Computed values

## monoclinic HfO2 [P2_1/c, monoclinic], (C_O–La_Hf) defect complex, charge -2, spin 1/2, on the O site with 4 Hf at a mean 2.20 Å, about C1 symmetry, nucleus: La with 6 O at 2.25 to 2.46 Å and 1 C at 2.37 Å, part of the defect, 2.37 Å from the atom with the most spin
DFT-HSE06 results
remark: the isotropic part lacks core polarization
¹³⁹La A-tensor principal component (smallest in magnitude): 259 MHz
intermediate-magnitude principal value of the HFC tensor A(¹³⁹La): 260 MHz
¹³⁹La A-tensor principal component (largest in magnitude): 474 MHz